DFT results

According to r²SCAN+rVV10, AuBiBr6 [P-1] has a distance to the next valence band of 0.01 eV.
At the r²SCAN+rVV10 level, NaAg5Br6 [C2/m] shows a distance to the next valence band of 0.00 eV.
According to r²SCAN+rVV10, Rb5I4Br [I4/mmm] has a distance to the next valence band of 0.00 eV.
According to r²SCAN, BaIn2P4O14 [C2/c] has a distance to the next valence band of 0.00 eV.